Calculated properties

r2SCAN meta-GGA predicts that cubic magnesium hexafluorostannate [Fm-3m] (on the lattice of MgTiF6) has a computed minimum direct energy gap of 6.545 eV.